Simulation summary

Y₂CuGa₃ (Fmmm) by r²SCAN => imaginary dielectric function ε_2 (interband only) at 0.5 eV 56, imaginary dielectric function ε_2 (interband only) at 0.75 eV 22, imaginary dielectric function ε_2 (interband only) at 1 eV 18, imaginary dielectric function ε_2 (interband only) at 1.25 eV 16, imaginary dielectric function ε_2 (interband only) at 1.5 eV 21, imaginary dielectric function ε_2 (interband only) at 2 eV 12
CuAgAu₆ (P4/mmm) by r²SCAN => imaginary dielectric function ε_2 (interband only) at 0.5 eV 68, imaginary dielectric function ε_2 (interband only) at 0.75 eV 17, imaginary dielectric function ε_2 (interband only) at 1 eV 6.8, imaginary dielectric function ε_2 (interband only) at 1.25 eV 3.4, imaginary dielectric function ε_2 (interband only) at 1.5 eV 1.9, imaginary dielectric function ε_2 (interband only) at 2 eV 2.9